* amorphous SiO2 with 4.1 OH per nm², band of the N-C stretch of CH3 bonded to N (mixed with the N-C stretch of CH2 bonded to C and N; one mode per cell) at the reacting site before the step O-H* + (O)2Hf(NEtMe)2* → (O)3Hf(NEtMe)* + HNEtMe (earlier: Hf(NEtMe)4 binds at O-H and loses NEtMe as HNEtMe, then the grafted group loses NEtMe as HNEtMe to another O-H), 1.5 nm² cell: PBEsol (remark: not checked against measurements; one small patch, and a learned potential made the glass) infrared intensity per cell for polarization perpendicular to the surface 12 km/mol
* hydroxylated (-111) surface of monoclinic HfO2 with 2.3 terminal OH/nm² and 2.3 bridging OH/nm², band of the rock of CH3 bonded to Al (mixed with the rock of CH3 bonded to Al and Hf; 2 modes per cell) at the reacting site after the step O-H* + AlMe3 → O-AlMe2* + CH4, 1.3 nm² cell: rev-vdW-DF2 (remark: not checked against measurements; the product may have lower forms) infrared intensity per cell for polarization perpendicular to the surface 25 km/mol
* Si(001)-2×1 with adsorbed H on all spectator sites, band of the Ge-B stretch of BH2 bonded to Ge and Si (mixed with the Si-B stretch of BH2 bonded to Ge and Si; one mode per cell) at the reacting site after the step B2H6(g) → BH3* + BH3(g) (at the two atoms of one dimer (bare Si and bare Ge)), 2.4 nm² cell: PBEsol (remark: not checked against measurements; the product may have lower forms; rough, from few k-points) IR intensity per cell summed over both in-plane directions 0.7 km/mol
* InGaZnO4 (amorphous, surface OH: 6.9 nm⁻²), band of the bend of OH bonded to In and Zn (the lower in wavenumber of 2 such; one mode per cell) at the reacting site after the step O-H* + O-AlMe2* → (O)2AlMe* + CH4 (earlier: AlMe3 monomer binds at O-H and loses Me as CH4), 1.2 nm² cell: r2SCAN+rVV10 (remark: not checked against measurements; one small patch, and a learned potential made the glass; noisy force constants; the product may have lower forms; less sure, as it couples to atoms that were held) infrared intensity per cell for polarization perpendicular to the surface 8.4 km/mol